First-principles data

- Li2GaPTe, (110) film, about 10 Å thick (on the ordered crystal's own axes), with Ag for the outermost Li: DFT-r2SCAN vacuum work function 4.83 eV
- C16 Zr2Ni (I4/mcm), (101) surface, 10.2 Å film: PW91 vacuum work function 2.93 eV
- TaW₂ (101̄0) surface (P3̄m1, No. 164), 7.9 Å thick film: DFT-PBEsol vacuum work function 4.35 eV
- NbSTe (R3m), sheet, 3 layers: PBE+D3(BJ) (remark: doubtful) vacuum work function 5.20 eV